First-principles data

HSE run on Σ3 (111)[1-10] symmetric tilt grain boundary in diamond-cubic C (remark: not checked against measurements) finished: work of separation = 10.58 J m⁻²
r²SCAN+rVV10 run on bare Ru(0001), reaction MoO2Cl2 → MoO2Cl* + Cl* at a full inhibitor layer of acetic acid (bound by AcOH → C2H3O2* + ½ H2; 7.6 per nm²), 1.57 nm² cell (remark: the inhibitors move aside, over an unknown barrier) finished: partial charge of the reacting Ru atom at the transition state from Bader analysis = 0.11 e, partial charge of the reacting Mo atom at the transition state from Bader analysis = 2.49 e, partial charge of the reacting Cl atom at the transition state from Bader analysis = -0.53 e
rev-vdW-DF2 run on CHCCH adsorbed on Ni/Si-terminated NiSi(111) finished: minimum adsorbate–surface C–Si distance = 1.90 Å, minimum adsorbate–surface C–Ni distance = 2.06 Å, largest C-H bond length inside the adsorbate = 1.10 Å, maximum C–C bond distance in the adsorbate = 1.50 Å
rev-vdW-DF2 run on BH3* dissociation to BH2* + H* on Cl/Rh(111) with 4.0 Cl atoms/nm², slab area 1.01 × 10⁻¹⁴ cm² per cell (remark: this method missed its lab check on clean surfaces' barriers) finished: E_a from the adsorbed reactant = 0.14 eV, reverse E_a relative to isolated adsorbed products = 0.15 eV, difference in gas-referenced transition-state energy between the covered and clean surfaces (covered − clean) = 0.34 eV
r²SCAN + T-matrix and Boltzmann transport run on zinc blende Ge0.5Si0.5, Re(Si) defect, ordered structure, -1 charge state, defect concentration 1×10²⁰ cm⁻³, electron-phonon scattering neglected (remark: this method missed its lab check on dopants that give free carriers; the real, disordered material conducts heat much less well) finished: reduction in lattice thermal conductivity at 300 K = 70 %, increase in thermal resistivity at 300 K = 18 m K/kW
transition-state theory on r²SCAN+rVV10 run on a-Al2O3 with a surface OH coverage of 7.2 per nm², reaction MoOCl4 → MoOCl3* + Cl*, 1.11 nm² supercell, gas pressure 10 Pa (remark: this method missed its lab check on sticking probabilities; includes a surface proton's move; one patch of a glass that a learned potential made; the product can fall back, so it assumes a further step that takes 1 s; the saddle may be that of another motion; the slab has a lower form; with estimated vibrations) finished: common logarithm of the net per-site reaction rate in s⁻¹ at 150 °C, competition from other reactions ignored = -1.8, common logarithm of the net per-site reaction rate in s⁻¹ at 250 °C, competition from other reactions ignored = -1.2, common logarithm of the net per-site reaction rate in s⁻¹ at 350 °C, competition from other reactions ignored = -2.7, common logarithm of the net per-site reaction rate in s⁻¹ at 450 °C, competition from other reactions ignored = -4.2
a collision-limit estimate on r²SCAN-D4//PBE0-D3(BJ) run on gas-phase reaction CF2Cl2 → CFCl2 + F (remark: not checked against measurements) finished: upper-bound log10 k(p→∞) at 200 °C, with k in s⁻¹ = -32.9, upper-bound log10 k(p→∞) at 300 °C, with k in s⁻¹ = -24.0, upper-bound log10 k(p→∞) at 400 °C, with k in s⁻¹ = -17.8
transition-state theory on ωB97M-V//r²SCAN+rVV10 run on silanol-terminated SiO2(101) in the α-cristobalite structure, α_OH = 4.9 OH/nm² (single silanols only), reaction O-H* + SiMe3(NC4H8) → O-SiMe2(NC4H8)* + CH4 (first ligand exchange), slab model with a 1.63 nm² lateral cell (remark: r2SCAN+rVV10 missed its lab check on barriers) finished: log10 of the rate coefficient in s⁻¹ for crossing the barrier out of the adsorbed state at 100 °C = -13.8, log10 of the rate coefficient in s⁻¹ for crossing the barrier out of the adsorbed state at 200 °C = -8.4, log10 of the rate coefficient in s⁻¹ for crossing the barrier out of the adsorbed state at 300 °C = -5.0, log10 of the rate coefficient in s⁻¹ for crossing the barrier out of the adsorbed state at 400 °C = -2.5
rev-vdW-DF2//r²SCAN+rVV10 run on amorphous Si3N4 surface with 4.3 NH2 nm⁻² and 4.3 NH nm⁻², reaction N-H* + Ru(PhEt)(Et-chd) → N-Ru(Et-chd)(PhEt·H)* (Ru(PhEt)(Et-chd) = (1-ethyl-1,4-cyclohexadiene)(ethylbenzene)ruthenium), 1.16 nm² of surface per supercell (remark: not checked against measurements; its edge-sharing tetrahedra may be unusually reactive; one patch of a glass that a learned potential made; the reference surface relaxed to a lower form; the slab has a lower form) finished: reaction energy before product desorption, relative to the separated reactants = 0.31 eV
CCSD(T)//ωB97X-D3(BJ) run on gas-phase dissociative ionization e⁻ + PhNHMe → C7H8N⁺ (SMILES C[N]c1ccccc1) + H + 2 e⁻, parent molecule: N-methylaniline finished: 0 K thermochemical threshold energy = 11.41 eV
DD-PBE0 on HSE06 geometries run on cubic indium sesquioxide, Mg(In)-F(O), charge +1, spin 1/2, on the In site with 6 O at a mean 2.18 Å, about C1 symmetry, nucleus: In with 5 O at 2.08 to 2.19 Å, 2.57 Å from the atom with the most spin (remark: the isotropic part lacks core polarization) finished: A_iso(¹¹⁵In) = -220 MHz, axial hyperfine parameter b for indium-115 (with A∥ = a + 2b) = 1.20 MHz
LAK + Boltzmann transport with a constant mean free path run on ordered Mg0.75Hg0.25 [R32, No. 155], after r2SCAN structural relaxation (remark: the same calculation in r2SCAN missed its lab check; the mean Hall coefficient's sign depends on the scattering that is assumed) finished: initial slope dρ_H/dB of the ordinary Hall resistivity for B ∥ a at 295 K (negative if electron-like) = -0.644 ×10⁻¹⁰ m³/C, low-field ordinary R_H (295 K, H ∥ c) = -1.16 ×10⁻¹⁰ m³/C, directionally averaged low-field Hall coefficient R_0 at T = 295 K = -0.816 ×10⁻¹⁰ m³/C
ωB97M-V/SMD//B3LYP-D4 run on aqueous cleavage of the Ge-Ge bond of GeH2(GeH3)-GeH3 (a cluster model of germanium) by HO2⁻ (keeping its O-O bond), 3 more waters included explicitly, 1 mol dm⁻³ etchant, proceeds directly with no adduct (remark: this method missed its lab check) finished: electronic energy of the pre-reaction complex with respect to the separated reactants = -26.6 kJ/mol, ΔE_elec(separated reactants → IM, bond cleaved, new group on the centre) = 33.8 kJ/mol, ΔE(TS2, H transfer) relative to separated reactants = 66.4 kJ/mol, electronic energy of the product complex relative to the isolated reactants = -2.9 kJ/mol
r²SCAN run on InGaZnO4 with an amorphous structure, In atom (bonded to 5 O; 3.83 Å from the defect) at interstitial H (charge -1; as a hydroxyl; nearest metals Zn at 2.4 Å, Ga at 2.4 Å, Zn at 2.7 Å, In at 3.1 Å and In at 3.3 Å) (remark: not checked against measurements; a learned potential made the glass; metals trap two of the electrons, and in HSE06 such forms are almost never as stable as charge +1; includes a lasting rearrangement of the glass; without the cell's charged background, about 0.2 eV higher per unit of positive charge; with the core hole its sign may differ) finished: initial-state In 1s binding energy relative to the average for indium in the defect-free film = 0.29 eV, initial-state In 1s core-level binding energy shift relative to the same atom in the defect-free structure = 0.19 eV
B2GP-PLYP-D3(BJ)//ωB97X-D3(BJ) run on gas-phase electron-impact dissociative ionization e + PtCl(CO) → Pt(CO)⁺ + Cl + 2e (remark: not checked against measurements) finished: 0 K thermochemical threshold energy = 12.33 eV
B2GP-PLYP-D3(BJ)//ωB97X-D3(BJ) run on the gas-phase dissociative ionization e⁻ + Ta(iPr)Cl4 → TaCl4 + iPr⁺ + 2 e⁻ (remark: not checked against measurements) finished: 0 K thermochemical threshold energy = 9.56 eV
r²SCAN+rVV10 on r²SCAN geometries run on one La interstitial in organosilicate glass (SiCOH) with one CH3 per Si, total charge +2, E_F halfway between the band edges, sample mean over cells with the metal at each cell's lowest-energy site (remark: not checked against measurements; the glass is a bond-switching model) finished: solution energy with bulk lanthanum as the reference state = 0.74 eV, dissolution energy with respect to a free La atom = -3.48 eV
HISS run on +2 charge state of a peroxide created by self-trapping of holes in a-Ga-Zn-O (Ga-to-Zn ratio of 1 to 1), on atoms within a few Å of an O site at the VBM, initial O–Zn bond lengths 1.90, 1.91 and 1.93 Å (remark: a learned potential made the glass; not checked against measurements, and a related check on crystals missed; one site in one model) finished: (+2/0) thermodynamic transition level below the conduction band edge = 2.66 eV, (+2/0) thermodynamic transition level above the valence band edge = 1.26 eV
r²SCAN run on AgCdSb [F-43m, No. 216], after r2SCAN structural relaxation (remark: without dispersion, so weakly bound layers or chains may lie too far apart) finished: ρ₀λ product (constant mean free path approximation) = 18.3 ×10⁻¹⁶ Ω m²
LDA run on w-AlN:Sc with Sc at 33.3% of cation sites, stress-free, one Al32Sc16N48 SQS, most favourable unconstrained ferroelectric reversal path identified in a cell of 48 f.u. (remark: not checked against measurements) finished: switching barrier E_b = 56.8 meV per formula unit
ωB97M-V//ωB97X-D3(BJ) run on the gas-phase dissociation BMe2(SiCl3)⁺ → BMe(SiCl3) + CH3⁺ (remark: not checked against measurements) finished: energy change on dissociation at 0 K = 5.00 eV
r²SCAN molecular dynamics run on initially bare Si(100), with buckled dimers (p(2×2)), then modified (added F: 8.5 per nm²), recoil ejection of SiF2 from the surface, kick along the outward normal to the group SiF2 as a whole, which has 2 Si-Si bonds to the surface and whose Si lies 1.49 Å below the highest atom, 1.18 nm² cell at 0 K, one trajectory after a recoil of 5.12 eV (remark: may be off, as the trajectory didn't conserve energy well) finished: net spin moment inside the atomic spheres of the SiF2 at 14.58 fs = 0.00 μ_B, net spin moment inside the atomic spheres of the SiF2 at 29.42 fs = 0.00 μ_B, net spin moment inside the atomic spheres of the SiF2 at 50.17 fs = 0.00 μ_B, net spin moment inside the atomic spheres of the SiF2 at 262.66 fs = 0.00 μ_B, net spin moment inside the atomic spheres of the SiF2 at 377.07 fs = 0.00 μ_B, net spin moment inside the atomic spheres of the SiF2 at 465.34 fs = 0.00 μ_B
r²SCAN+rVV10 run on Nb(110) with 4.9 Cl per nm² on its terrace, etch step *NbOCl2 + *Cl → NbOCl3(g) (the Nb is an adatom, and takes Cl from the terrace), 1.23 nm² cell (remark: the initial surface has a lower form) finished: ΔE_ZPE for the activation barrier = -0.01 eV, ΔE_ZPE for the reaction to the separated products = -0.01 eV
r²SCAN+rVV10 run on pristine W(110), surface W atom (bonded to 10 W, and to N, C and Si of the adsorbate; 0.1 Å above the adsorbate-free surface's top heavy atom) beside reacted SiH(NMe2)3 (split into C6H18N3Si (on W) and H (on W)), θ = 0.88 nm⁻² (remark: other products may be lower) finished: minimum bond distance r_min(W–W) = 2.74 Å, largest bonded W–W distance = 3.18 Å, bond length between surface W and adsorbate N = 2.20 Å, bond length between surface W and adsorbate C = 2.37 Å, bond length between surface W and adsorbate Si = 2.69 Å
PBE0-D3(BJ) run on gas-phase reaction AlH3(NMe3) → AlH2(NMe3) + H (remark: not checked against measurements) finished: BDE_298 = 349.4 kJ/mol, reaction entropy at a temperature of 298 K and a pressure of 1 bar = 126 J/(mol K)
r²SCAN+rVV10 run on C-doped monoclinic HfO2 (P21/c) with 6.25% of cation sites substituted, cell and ions relaxed to zero stress, single Hf30C2O64 SQS cell (remark: not checked against measurements) finished: polycrystalline bulk modulus in the Hill approximation = 209 GPa, isotropic aggregate shear modulus, (G_V + G_R)/2 = 96 GPa
r²SCAN+rVV10//rev-vdW-DF2 run on Co(0001) with adsorbed CHCOH (remark: the same calculation in rev-vdW-DF2 missed its lab check) finished: adsorption energy E_ads (negative = bound) = -3.46 eV, formation energy referenced to gas-phase CH4, H2O and H2 = 2.52 eV
B3LYP-D4/C-PCM run on first transition state in the aqueous cleavage of the Si-O bond of Si(OH)-O at a corner of the prism Si6O9, on the edge between its two triangles, whose other corners bear H (a cluster model of SiO2) by HF with H3O⁺, 3 further explicit waters, etchant at 1 mol/L, its parts already together, associative path; at this point: Si-F forms and H transfer finished: Si-O bond distance (bond to the leaving group) = 1.638 Å, magnitude of the imaginary vibrational frequency = 234 1/cm, length of the partially formed Si-F bond = 2.167 Å, angle θ between the incipient bond and the bond to the leaving group (LG) = 82 °
transition-state theory on optB88-vdW//r²SCAN+rVV10 run on a-TiO2 with a surface OH coverage of 4.1 per nm², reaction [C2H3O2]* + MoCl5 → Cl* + [C2H3O2]MoCl4* at a full inhibitor layer of acetic acid (bound by AcOH + OH* → C2H3O2* + H2O; 4.1 per nm²), less one molecule per cell,, 1.46 nm² supercell, gas pressure 10 Pa (remark: not checked against measurements; an unconfirmed saddle; one patch of a glass that a learned potential made; other bonds change too; the product can fall back, so it assumes a further step that takes 1 s; with estimated vibrations) finished: common logarithm of the net per-site reaction rate in s⁻¹ at 250 °C, competition from other reactions ignored = -6.9, common logarithm of the net per-site reaction rate in s⁻¹ at 400 °C, competition from other reactions ignored = -8.5, common logarithm of the net per-site reaction rate in s⁻¹ at 550 °C, competition from other reactions ignored = -9.5
ωB97X-D3(BJ) run on activated complex of the insertion Si(CH3)4(g) + SiH2(g) → CH3SiH2Si(CH3)2CH3(g), singlet-state reaction finished: Si-C distance (breaking bond) = 2.15 Å, Mayer bond order (MBO) of the Si–C bond being broken = 0.58, forming-bond distance r(Si–Si) = 2.43 Å, Mayer bond-order index for the developing Si-Si bond = 0.67, r_Si–C (forming bond) = 2.20 Å, MBO of the forming Si–C bond = 0.59
harmonic transition-state theory on r²SCAN+rVV10//rev-vdW-DF2 run on the reaction CO2* → CO* + O* on Mo(110) precovered with 10.7 CO per nm², 1.12 nm² cell (remark: the same calculation in rev-vdW-DF2 missed its lab check on clean surfaces' barriers; any barrier to entering the layer is left out; the saddle is mainly another motion than the bond's breaking) finished: log10(reaction probability per collision from the gas) at 300 °C, site blocking by the layer ignored = -1.7
rev-vdW-DF2 run on NO/Cu(111), slab area 0.9 × 10⁻¹⁴ cm² per cell (remark: lies above a mixture of thinner and denser layers in rev-vdW-DF2) finished: work function at a coverage of 15.5 per nm² = 6.15 eV, mean Bader partial charge summed over each adsorbate, at 15.5 adsorbates per square nanometer = -0.38 e